{"formula": "CuTaO3", "sg": "C2/m", "xc": "DFT-PBEsol", "volume [Å³/atom]": 13.8}
{"formula": "Hf2Ti3NbN6", "sg": "P-3m1", "xc": "PET-MAD-S 1.6 (machine-learned potential)", "elastic stiffness c44 [GPa]": 182.2, "ν (Hill average)": 0.264, "vL (polycrystal) [km s⁻¹]": 6.911, "transverse acoustic velocity vT in polycrystalline form [km s⁻¹]": 3.916, "ΘD (elastic) [K]": 592.8}
{"formula": "AlGa3N4", "sg": "P-43m", "case": "+0.8% isotropic strain within the (001) plane", "xc": "DFT-PBEsol", "total energy per atom referenced to zero strain [meV/atom]": 1.089, "mean in-plane stress (negative in compression) [GPa]": 2.026}
{"formula": "Al5As2P2Sb", "sg": "R3m", "xc": "DFT-HSE06", "calculated Eg [eV]": 0.88}
{"formula": "AlNbRu2", "sg": "Fm-3m", "case": "under uniaxial strain of +1.5% in the [111] direction, other dimensions fixed", "xc": "DFT-PBEsol", "electronic DOS in a window of about ±0.2 eV centered on the Fermi energy [states/eV per atom]": 0.077, "total energy per atom referenced to zero strain [meV/atom]": 3.916, "uniaxial tensile stress (negative in compression) [GPa]": 5.764}
{"formula": "Ag2Pd", "sg": "P-3m1", "xc": "DFT-r2SCAN", "volume [Å³/atom]": 16.3}
{"formula": "AlGa2InSb4", "sg": "I-42m", "xc": "TM", "calculated Eg [eV]": 0.47}
{"formula": "Al3Cu2Nb", "sg": "P4/mmm", "case": "in the unit cell of NbPd2Al3", "xc": "DFT (LDA)", "calculated Eg [eV]": 0.00}
{"formula": "GeRb2Se4Zn", "sg": "I-42m", "xc": "BEEF-vdW", "volume [Å³/atom]": 30.5}
{"formula": "Ba3SrPb2S8", "sg": "C2", "xc": "DFT-r2SCAN", "crystallographic density Dx [g/cm^3]": 4.576, "average distance from each atom to its closest neighbor [Å]": 2.659, "unit-cell parameter a [Å]": 10.76, "cell length b [Å]": 7.669, "c-axis lattice parameter [Å]": 10.29, "lattice parameter β (conventional cell) [°]": 91.13}
{"formula": "Mg3ZnTe4", "sg": "P-43m", "xc": "DFT-PBEsol", "calculated Eg [eV]": 1.84}
{"formula": "N2O2S2Se", "sg": "C2/c", "case": "at p = 0.5 GPa", "xc": "SCAN+rVV10", "calculated Eg [eV]": 1.58}